formula	system	functional	remark	partial charge of the reacting Ir atom at the transition state from Bader analysis [e]	partial charge of the reacting C atom at the transition state from Bader analysis [e]	partial charge of the reacting H atom at the transition state from Bader analysis [e]
clean Ir(111) surface	reaction Ru(EtCp)2 → C14H17Ru* + H* (by C-H scission; Ru(EtCp)2 = bis(ethylcyclopentadienyl)ruthenium), 1.02 nm² surface unit cell	r2SCAN+rVV10	crowded by its periodic images	0.07	-0.23	0.04